Relaxed structures from a DFT study of Co on Si's site near the interface of pseudomorphic Si0.75Ge0.25 on Si(001)

They can include metastable forms and reference structures, such as a clean host or a free molecule. Learned potentials proposed many of the starting structures, and made any amorphous part.

A periodic cell (CoGe30Si209, charge +1), relaxed in r2SCAN:
240
Lattice="12.174 0 0 0 12.174 0 0 0 32.9198" pbc="T T T"
Si 7.918 0.599 0.692
Si 11.566 1.854 0.696
Si 3.041 3.032 0.714
Si 6.684 4.287 0.694
Ge 10.347 5.476 0.719
Si 1.832 6.685 0.712
Si 5.473 7.926 0.71
Ge 9.124 9.136 0.717
Ge 0.631 10.309 0.694
Si 4.273 11.564 0.719
Ge 0.018 0.026 2.091
Si 3.664 1.215 2.085
Ge 7.315 2.444 2.087
Si 10.974 3.633 2.11
Si 2.413 4.851 2.065
Si 6.113 6.109 2.06
Si 9.758 7.312 2.124
Si 1.236 8.482 2.112
Si 4.864 9.739 2.093
Si 8.479 10.979 2.092
Ge 4.255 5.498 3.442
Si 7.92 6.711 3.443
Si 1.868 0.61 3.472
Si 5.475 1.798 3.465
Si 9.169 3.03 3.482
Si 0.609 4.276 3.464
Si 11.588 7.899 3.484
Si 3.046 9.137 3.472
Si 6.679 10.353 3.469
Ge 10.313 11.571 3.502
Si 6.094 0.004 4.846
Si 3.621 7.32 4.845
Si 7.309 8.517 4.8
Si 10.985 9.717 4.838
Si 2.472 10.975 4.832
Si 9.729 1.245 4.902
Ge 1.219 2.436 4.872
Ge 4.877 3.627 4.879
Ge 8.543 4.88 4.858
Si 0.015 6.08 4.861
Si 7.894 0.641 6.229
Si 1.831 6.686 6.231
Ge 5.49 7.886 6.208
Ge 9.15 9.08 6.216
Ge 0.628 10.378 6.239
Si 4.266 11.619 6.208
Si 11.547 1.827 6.277
Si 3.04 3.052 6.287
Si 6.717 4.253 6.263
Si 10.394 5.465 6.258
Si 3.664 1.229 7.627
Si 7.313 2.441 7.625
Si 10.979 3.655 7.645
Si 2.442 4.881 7.627
Si 6.091 6.053 7.624
Si 9.751 7.248 7.633
Si 1.218 8.503 7.59
Ge 4.888 9.786 7.6
Ge 8.553 10.975 7.621
Si 0.016 0.042 7.663
Si 1.852 0.653 9.018
Si 5.487 1.856 8.984
Si 9.144 3.025 8.995
Si 0.633 4.27 9.015
Si 4.275 5.449 8.992
Si 7.915 6.648 8.977
Ge 11.582 7.907 9.033
Ge 3.011 9.154 9.003
Si 6.711 10.364 9.001
Si 10.386 11.578 9.033
Si 8.525 4.85 10.345
Ge 6.125 0.03 10.383
Si 9.748 1.218 10.377
Si 1.29 2.488 10.4
Si 4.873 3.647 10.382
Si 0.078 6.068 10.42
Ge 3.655 7.272 10.401
Ge 7.339 8.507 10.367
Si 10.962 9.761 10.416
Si 2.384 10.993 10.381
Si 6.704 4.239 11.742
Ge 10.345 5.513 11.742
Si 7.961 0.636 11.79
Ge 11.618 1.799 11.751
Si 3.084 3.109 11.831
Si 5.477 7.9 11.789
Si 9.137 9.167 11.789
Si 0.613 10.344 11.776
Ge 4.228 11.586 11.766
Si 1.868 6.648 11.864
Si 6.242 6.115 13.036
Si 3.629 1.249 13.149
Si 7.34 2.459 13.135
Si 9.698 7.336 13.13
Si 1.245 8.522 13.12
Ge 10.981 3.661 13.171
Ge 4.871 9.723 13.192
Si 8.529 10.981 13.158
Si 0.02 12.134 13.169
Si 2.606 4.917 13.308
Si 1.853 0.545 14.513
Ge 5.456 1.921 14.53
Si 9.112 3.085 14.546
Si 0.684 4.252 14.542
Ge 11.558 7.941 14.512
Si 6.719 10.392 14.549
Si 10.358 11.557 14.519
Si 7.897 6.716 14.56
Si 3.036 9.02 14.557
Co 2.909 5.032 15.527
Si 4.768 3.845 15.83
Si 3.664 7.11 15.821
Si 6.067 0.03 15.912
Ge 9.714 1.22 15.908
Ge 1.223 2.378 15.923
Si 8.501 4.888 15.915
Ge -0.001 6.065 15.936
Si 7.292 8.55 15.906
Si 10.939 9.766 15.922
Si 2.445 10.893 15.893
Si 6.63 4.307 17.227
Si 5.446 7.866 17.21
Si 7.868 0.606 17.296
Si 11.54 1.82 17.323
Si 3.061 3.067 17.292
Si 10.305 5.459 17.31
Si 1.859 6.68 17.306
Si 9.12 9.133 17.275
Si 0.608 10.348 17.264
Si 4.249 11.554 17.254
Si 3.658 1.207 18.631
Si 7.26 2.462 18.602
Si 6.083 6.103 18.635
Si 9.728 7.308 18.643
Si 1.219 8.53 18.637
Si 4.852 9.71 18.595
Si 8.503 10.952 18.641
Si 12.168 12.161 18.649
Si 10.934 3.648 18.664
Si 2.425 4.859 18.677
Si 1.821 0.616 19.994
Si 5.47 1.831 19.995
Si 9.088 3.047 19.992
Si 0.584 4.258 20.023
Si 4.265 5.482 20.005
Si 7.902 6.701 20.005
Si 11.562 7.907 19.994
Si 3.045 9.13 19.992
Si 6.674 10.325 19.981
Si 10.332 11.557 20
Si 6.076 12.163 21.343
Si 9.717 1.216 21.35
Si 1.207 2.43 21.368
Si 4.861 3.652 21.364
Si 8.508 4.872 21.363
Si 12.164 6.092 21.371
Si 3.645 7.306 21.363
Si 7.293 8.521 21.365
Si 10.95 9.735 21.36
Si 2.434 10.959 21.353
Si 7.899 0.597 22.714
Si 11.546 1.824 22.717
Si 3.034 3.046 22.724
Si 6.686 4.259 22.727
Si 10.335 5.477 22.725
Si 1.82 6.699 22.726
Si 5.469 7.912 22.727
Si 9.123 9.127 22.723
Si 0.604 10.35 22.715
Si 4.256 11.567 22.718
Si 12.163 0 24.08
Si 3.646 1.218 24.082
Si 7.297 2.427 24.079
Si 10.949 3.651 24.084
Si 2.427 4.871 24.086
Si 6.079 6.086 24.087
Si 9.73 7.303 24.087
Si 1.212 8.526 24.084
Si 4.864 9.742 24.083
Si 8.516 10.954 24.084
Si 1.817 0.611 25.441
Si 5.472 1.823 25.444
Si 9.122 3.037 25.443
Si 0.601 4.261 25.446
Si 4.254 5.478 25.447
Si 7.907 6.692 25.448
Si 11.559 7.914 25.445
Si 3.038 9.134 25.444
Si 6.69 10.346 25.446
Si 10.342 11.564 25.447
Si 9.736 1.217 26.811
Si 1.214 2.437 26.807
Si 4.866 3.65 26.805
Si 8.515 4.863 26.807
Si 12.168 6.088 26.808
Si 3.647 7.307 26.804
Si 7.301 8.52 26.807
Si 10.952 9.739 26.808
Si 2.43 10.961 26.805
Si 6.082 12.173 26.807
Si 7.907 0.608 28.169
Si 11.564 1.829 28.171
Si 3.042 3.044 28.168
Si 6.689 4.256 28.17
Si 10.341 5.473 28.167
Si 1.824 6.698 28.167
Si 5.475 7.91 28.164
Si 9.127 9.131 28.17
Si 0.607 10.349 28.167
Si 4.255 11.567 28.169
Si 0.004 0.001 29.529
Si 3.652 1.221 29.534
Si 7.298 2.431 29.534
Si 10.956 3.653 29.538
Si 2.436 4.873 29.528
Si 6.078 6.084 29.528
Si 9.732 7.3 29.526
Si 1.22 8.525 29.529
Si 4.87 9.736 29.523
Si 8.52 10.959 29.532
Si 1.828 0.609 30.895
Si 5.475 1.827 30.904
Si 9.125 3.04 30.894
Si 0.616 4.264 30.892
Si 4.256 5.479 30.899
Si 7.903 6.696 30.885
Si 11.563 7.907 30.879
Si 3.053 9.125 30.89
Si 6.691 10.349 30.89
Si 10.351 11.573 30.887
Si 8.498 4.867 32.242
Si 0.021 6.097 32.248
Si 7.278 8.516 32.245
Si 10.955 9.735 32.223
Si 2.475 10.96 32.244
Si 9.744 1.218 32.262
Si 1.222 2.438 32.257
Si 4.859 3.654 32.267
Si 3.652 7.304 32.269
Si 6.088 12.171 32.262

A periodic cell (CoGe30Si209, charge +1), relaxed in r2SCAN:
240
Lattice="12.174 0 0 0 12.174 0 0 0 32.9198" pbc="T T T"
Si 7.913 0.6 0.693
Si 11.562 1.854 0.698
Si 3.036 3.033 0.716
Si 6.679 4.287 0.695
Ge 10.343 5.476 0.721
Si 1.828 6.685 0.715
Si 5.469 7.926 0.712
Ge 9.12 9.136 0.72
Ge 0.627 10.309 0.697
Si 4.267 11.566 0.722
Ge 0.011 0.026 2.094
Si 3.655 1.217 2.088
Ge 7.308 2.445 2.089
Si 10.966 3.633 2.113
Si 2.404 4.851 2.068
Si 6.105 6.109 2.062
Si 9.751 7.311 2.127
Si 1.229 8.481 2.115
Si 4.856 9.74 2.094
Si 8.472 10.979 2.094
Ge 4.247 5.498 3.444
Si 7.911 6.711 3.445
Si 1.858 0.614 3.477
Si 5.467 1.8 3.467
Si 9.16 3.03 3.485
Si 0.6 4.277 3.468
Si 11.579 7.898 3.486
Si 3.038 9.138 3.473
Si 6.67 10.354 3.469
Ge 10.304 11.571 3.504
Si 6.086 0.006 4.846
Si 3.61 7.32 4.847
Si 7.295 8.518 4.799
Si 10.972 9.716 4.84
Si 2.462 10.977 4.832
Si 9.718 1.245 4.905
Ge 1.203 2.438 4.882
Ge 4.866 3.629 4.882
Ge 8.53 4.879 4.862
Si 0.001 6.079 4.866
Si 7.884 0.642 6.234
Si 1.82 6.686 6.232
Ge 5.479 7.883 6.211
Ge 9.134 9.081 6.214
Ge 0.616 10.382 6.235
Si 4.257 11.622 6.206
Si 11.526 1.834 6.288
Si 3.027 3.054 6.29
Si 6.704 4.253 6.269
Si 10.379 5.466 6.264
Si 3.655 1.23 7.628
Si 7.302 2.443 7.63
Si 2.427 4.881 7.633
Si 6.076 6.053 7.633
Si 9.721 7.248 7.633
Si 1.202 8.504 7.585
Ge 4.881 9.789 7.598
Ge 8.537 10.974 7.624
Si -0.001 0.042 7.664
Si 10.945 3.659 7.664
Si 1.837 0.66 9.012
Si 5.475 1.858 8.986
Si 9.106 3.044 9.026
Si 0.615 4.27 9.017
Si 4.261 5.44 8.999
Si 7.898 6.642 8.99
Ge 11.556 7.921 9.013
Ge 2.996 9.169 8.99
Si 6.7 10.357 9.009
Si 10.37 11.581 9.034
Ge 6.122 0.032 10.381
Si 9.733 1.221 10.379
Si 1.272 2.486 10.402
Si 4.872 3.642 10.393
Si 8.461 4.854 10.4
Si 0.019 6.075 10.394
Ge 3.648 7.283 10.39
Ge 7.317 8.5 10.38
Si 10.939 9.76 10.416
Si 2.368 10.998 10.374
Si 7.952 0.634 11.794
Ge 11.599 1.807 11.752
Si 3.073 3.12 11.814
Si 6.633 4.293 11.812
Ge 10.319 5.509 11.751
Si 1.814 6.68 11.803
Si 5.477 7.871 11.802
Si 9.125 9.153 11.793
Si 0.596 10.352 11.764
Ge 4.212 11.596 11.75
Si 3.612 1.252 13.146
Si 7.351 2.474 13.126
Si 9.646 7.315 13.149
Si 1.203 8.522 13.12
Ge 11.018 3.676 13.184
Si 2.614 4.971 13.241
Ge 4.875 9.726 13.174
Si 8.524 10.973 13.156
Si 0.009 12.137 13.164
Si 5.905 6.05 13.255
Co 3.818 6.837 13.523
Si 1.838 0.558 14.513
Ge 5.49 1.845 14.5
Si 9.131 3.087 14.538
Si 0.743 4.287 14.521
Si 7.817 6.683 14.528
Ge 11.522 7.918 14.514
Si 3.011 9.067 14.528
Si 10.354 11.551 14.518
Si 6.727 10.353 14.55
Si 3.714 7.131 15.746
Ge 9.728 1.222 15.903
Ge 1.231 2.405 15.909
Si 8.522 4.894 15.901
Ge 0.023 6.055 15.93
Si 7.313 8.517 15.909
Si 10.946 9.759 15.916
Si 2.436 10.914 15.895
Si 6.089 12.149 15.931
Si 4.917 3.568 16.024
Si 1.916 6.667 17.233
Si 5.46 7.863 17.196
Si 7.889 0.596 17.294
Si 11.561 1.82 17.309
Si 3.052 3.051 17.304
Si 6.723 4.294 17.288
Si 10.331 5.462 17.292
Si 9.132 9.123 17.272
Si 0.612 10.333 17.265
Si 4.253 11.537 17.258
Si 3.67 1.187 18.642
Si 7.3 2.422 18.649
Si 6.091 6.103 18.644
Si 9.747 7.3 18.638
Si 1.259 8.497 18.601
Si 4.862 9.691 18.6
Si 8.52 10.939 18.643
Si 0.007 12.157 18.64
Si 10.953 3.647 18.655
Si 2.444 4.87 18.66
Si 1.825 0.606 19.999
Si 5.478 1.82 20.007
Si 9.13 3.039 20.011
Si 0.609 4.26 20.008
Si 4.272 5.476 20.009
Si 7.921 6.699 20.003
Si 11.593 7.898 19.973
Si 3.05 9.122 19.99
Si 6.684 10.321 19.978
Si 10.35 11.552 19.998
Si 10.972 9.723 21.347
Si 9.74 1.202 21.362
Si 1.219 2.43 21.363
Si 4.871 3.648 21.37
Si 8.521 4.868 21.366
Si 0.005 6.086 21.363
Si 3.657 7.302 21.365
Si 7.306 8.517 21.365
Si 2.446 10.949 21.355
Si 6.088 12.151 21.352
Si 7.913 0.593 22.718
Si 11.565 1.822 22.723
Si 3.042 3.041 22.726
Si 6.698 4.255 22.728
Si 10.351 5.477 22.722
Si 1.829 6.695 22.725
Si 5.481 7.91 22.726
Si 9.141 9.124 22.715
Si 0.613 10.345 22.716
Si 4.263 11.561 22.722
Si 3.653 1.214 24.084
Si 7.306 2.423 24.081
Si 10.958 3.649 24.084
Si 2.435 4.868 24.087
Si 6.088 6.082 24.088
Si 9.741 7.3 24.084
Si 1.221 8.522 24.085
Si 4.873 9.736 24.086
Si 8.53 10.947 24.084
Si 0.002 12.168 24.083
Si 1.826 0.607 25.445
Si 5.479 1.821 25.445
Si 9.131 3.036 25.444
Si 0.609 4.26 25.447
Si 4.261 5.475 25.447
Si 7.916 6.691 25.447
Si 11.566 7.913 25.446
Si 3.045 9.131 25.446
Si 6.7 10.343 25.445
Si 10.351 11.563 25.448
Si 9.741 1.215 26.812
Si 1.219 2.435 26.809
Si 4.871 3.648 26.806
Si 8.52 4.862 26.807
Si -0.001 6.086 26.809
Si 3.652 7.303 26.806
Si 7.307 8.517 26.808
Si 10.958 9.737 26.81
Si 2.436 10.957 26.808
Si 6.088 12.169 26.807
Si 7.911 0.607 28.17
Si 11.568 1.828 28.173
Si 3.046 3.043 28.169
Si 6.693 4.256 28.171
Si 10.345 5.472 28.168
Si 1.827 6.697 28.169
Si 5.479 7.909 28.165
Si 9.131 9.131 28.171
Si 0.611 10.347 28.169
Si 4.261 11.565 28.171
Si 0.005 0 29.531
Si 3.653 1.219 29.535
Si 7.299 2.43 29.535
Si 10.957 3.652 29.539
Si 2.437 4.871 29.53
Si 6.079 6.082 29.53
Si 9.733 7.299 29.527
Si 1.221 8.523 29.532
Si 4.872 9.734 29.525
Si 8.521 10.958 29.534
Si 1.828 0.609 30.897
Si 5.474 1.827 30.905
Si 9.125 3.039 30.896
Si 0.615 4.264 30.894
Si 4.256 5.479 30.901
Si 7.902 6.696 30.887
Si 11.563 7.907 30.881
Si 3.053 9.125 30.893
Si 6.691 10.349 30.892
Si 10.351 11.572 30.889
Si 8.495 4.867 32.243
Si 7.275 8.515 32.247
Si 10.952 9.735 32.226
Si 2.471 10.96 32.246
Si 9.741 1.218 32.264
Si 1.219 2.437 32.259
Si 4.856 3.653 32.268
Si 0.018 6.096 32.251
Si 3.649 7.304 32.271
Si 6.085 12.171 32.264

A periodic cell (CoGe30Si209, net moment 1 μB), relaxed in r2SCAN:
240
Lattice="12.174 0 0 0 12.174 0 0 0 32.9198" pbc="T T T"
Si 7.906 0.597 0.69
Si 11.555 1.849 0.697
Si 3.029 3.029 0.717
Si 6.673 4.284 0.694
Ge 10.334 5.468 0.72
Si 1.819 6.679 0.714
Si 5.461 7.923 0.709
Ge 9.114 9.131 0.716
Ge 0.621 10.304 0.695
Si 4.259 11.563 0.721
Ge 12.173 0.018 2.091
Si 3.643 1.211 2.09
Ge 7.296 2.439 2.087
Si 10.951 3.623 2.114
Si 2.39 4.844 2.07
Si 6.091 6.104 2.06
Si 9.735 7.302 2.122
Si 1.213 8.472 2.113
Si 4.843 9.733 2.091
Si 8.458 10.973 2.088
Ge 4.233 5.491 3.445
Si 7.895 6.704 3.442
Si 1.842 0.606 3.477
Si 5.456 1.794 3.466
Si 9.144 3.017 3.489
Si 0.582 4.267 3.469
Si 11.56 7.886 3.482
Si 3.023 9.127 3.467
Si 6.656 10.346 3.464
Ge 10.29 11.559 3.497
Si 3.591 7.312 4.846
Si 7.275 8.509 4.796
Si 10.943 9.7 4.832
Si 2.442 10.962 4.825
Si 6.073 12.17 4.842
Si 9.697 1.223 4.905
Ge 1.176 2.426 4.884
Ge 4.847 3.618 4.882
Ge 8.509 4.87 4.858
Si 12.15 6.068 4.866
Si 7.87 0.61 6.242
Si 1.796 6.677 6.227
Ge 5.46 7.873 6.21
Ge 9.108 9.07 6.216
Ge 0.587 10.363 6.217
Si 4.242 11.605 6.191
Si 11.496 1.819 6.293
Si 3.003 3.04 6.287
Si 6.686 4.24 6.267
Si 10.35 5.457 6.265
Si 3.626 1.204 7.609
Si 7.288 2.421 7.617
Si 2.396 4.869 7.624
Si 6.053 6.039 7.63
Si 9.686 7.239 7.635
Si 1.171 8.498 7.576
Ge 4.865 9.783 7.593
Si 12.14 0.011 7.65
Si 10.9 3.647 7.665
Ge 8.501 10.941 7.655
Si 5.462 1.813 8.949
Si 1.805 0.616 8.986
Si 9.062 3.036 9.046
Si 0.572 4.26 8.999
Si 4.23 5.432 8.986
Si 7.867 6.63 9
Ge 11.524 7.913 9.003
Ge 2.973 9.166 8.966
Si 6.667 10.302 9.05
Si 10.348 11.563 9.046
Si 1.221 2.442 10.342
Si 4.848 3.593 10.332
Ge 6.098 0.01 10.381
Si 9.71 1.211 10.388
Si 8.38 4.846 10.43
Si 12.147 6.067 10.38
Ge 3.605 7.295 10.353
Si 10.916 9.741 10.432
Si 2.353 10.982 10.379
Ge 7.227 8.424 10.452
Si 3.033 3.042 11.704
Ge 10.274 5.491 11.743
Si 1.786 6.657 11.744
Si 7.928 0.63 11.796
Ge 11.584 1.799 11.753
Si 6.527 4.282 11.834
Si 9.079 9.139 11.794
Si 0.588 10.319 11.78
Ge 4.205 11.575 11.767
Si 5.372 7.75 11.88
Si 2.791 4.97 13.028
Si 3.629 1.265 13.136
Si 7.341 2.485 13.118
Si 9.582 7.295 13.147
Si 1.21 8.48 13.119
Ge 11.086 3.706 13.185
Ge 4.845 9.688 13.169
Si 8.508 10.97 13.161
Si 0.019 12.132 13.162
Si 5.29 5.797 13.304
Si 1.86 0.557 14.507
Ge 5.482 1.933 14.527
Si 9.155 3.112 14.515
Si 0.902 4.331 14.455
Ge 11.497 7.909 14.505
Si 6.692 10.374 14.543
Si 10.353 11.558 14.511
Si 7.76 6.675 14.558
Si 3.03 9.01 14.555
Co 5.741 5.985 15.508
Si 6.08 0.032 15.908
Ge 9.745 1.246 15.89
Ge 1.3 2.446 15.88
Si 4.942 3.868 15.893
Si 8.534 4.901 15.912
Ge 0.09 6.06 15.897
Si 3.808 7.189 15.883
Si 7.302 8.55 15.918
Si 10.95 9.766 15.909
Si 2.458 10.898 15.883
Si 3.145 3.119 17.248
Si 7.901 0.612 17.28
Si 11.604 1.857 17.272
Si 6.747 4.273 17.327
Si 10.383 5.475 17.273
Si 1.948 6.694 17.264
Si 5.501 7.952 17.32
Si 9.148 9.136 17.28
Si 0.625 10.354 17.256
Si 4.264 11.569 17.255
Si 0.032 0.018 18.617
Si 3.697 1.251 18.603
Si 10.979 3.659 18.645
Si 9.783 7.31 18.628
Si 1.275 8.528 18.607
Si 8.537 10.967 18.639
Si 7.34 2.426 18.669
Si 2.467 4.877 18.653
Si 6.131 6.113 18.672
Si 4.89 9.785 18.667
Si 1.86 0.639 19.972
Si 5.499 1.833 20.007
Si 9.165 3.045 20.016
Si 0.634 4.274 20.003
Si 4.29 5.491 20.011
Si 7.966 6.714 20.013
Si 11.617 7.919 19.977
Si 3.065 9.15 20.005
Si 6.725 10.367 20.017
Si 10.379 11.579 19.984
Si 10.99 9.748 21.341
Si 6.112 0.014 21.375
Si 9.768 1.216 21.369
Si 1.239 2.444 21.357
Si 4.893 3.662 21.368
Si 8.55 4.876 21.369
Si 0.025 6.099 21.36
Si 3.676 7.32 21.365
Si 7.335 8.535 21.37
Si 2.459 10.986 21.35
Si 7.939 0.617 22.731
Si 11.591 1.832 22.726
Si 3.062 3.053 22.722
Si 6.72 4.268 22.727
Si 10.375 5.488 22.726
Si 1.848 6.707 22.724
Si 5.503 7.922 22.725
Si 9.165 9.143 22.719
Si 0.631 10.366 22.712
Si 4.28 11.577 22.725
Si 0.017 0.006 24.087
Si 3.667 1.227 24.086
Si 7.325 2.442 24.09
Si 10.976 3.659 24.086
Si 2.45 4.878 24.084
Si 6.104 6.093 24.086
Si 9.759 7.313 24.084
Si 1.234 8.536 24.079
Si 4.886 9.748 24.084
Si 8.544 10.962 24.088
Si 1.841 0.616 25.448
Si 5.493 1.831 25.446
Si 9.148 3.05 25.449
Si 0.625 4.269 25.448
Si 4.275 5.483 25.445
Si 7.93 6.702 25.445
Si 11.582 7.923 25.445
Si 3.058 9.139 25.443
Si 6.712 10.352 25.445
Si 10.365 11.573 25.452
Si 6.095 0.002 26.807
Si 9.749 1.224 26.814
Si 1.227 2.441 26.811
Si 4.879 3.655 26.806
Si 8.53 4.872 26.809
Si 0.009 6.094 26.808
Si 3.659 7.309 26.803
Si 7.315 8.524 26.807
Si 10.967 9.744 26.811
Si 2.445 10.962 26.808
Si 7.917 0.612 28.17
Si 11.575 1.833 28.174
Si 3.053 3.048 28.17
Si 6.7 4.261 28.17
Si 10.354 5.479 28.169
Si 1.835 6.701 28.168
Si 5.485 7.913 28.163
Si 9.137 9.135 28.171
Si 0.619 10.352 28.169
Si 4.267 11.569 28.171
Si 0.007 0.002 29.53
Si 3.654 1.221 29.535
Si 7.3 2.433 29.534
Si 10.958 3.655 29.539
Si 2.438 4.874 29.529
Si 6.08 6.085 29.529
Si 9.735 7.302 29.527
Si 1.223 8.525 29.531
Si 4.874 9.735 29.524
Si 8.522 10.96 29.533
Si 1.828 0.609 30.897
Si 5.473 1.828 30.904
Si 9.124 3.04 30.894
Si 0.615 4.264 30.894
Si 4.256 5.479 30.901
Si 7.902 6.696 30.885
Si 11.563 7.907 30.881
Si 3.053 9.124 30.892
Si 6.69 10.349 30.891
Si 10.351 11.573 30.888
Si 8.489 4.864 32.241
Si 7.269 8.513 32.245
Si 10.947 9.733 32.224
Si 2.466 10.957 32.245
Si 9.736 1.216 32.262
Si 1.213 2.435 32.259
Si 4.85 3.651 32.268
Si 0.011 6.093 32.251
Si 3.642 7.301 32.271
Si 6.078 12.169 32.262
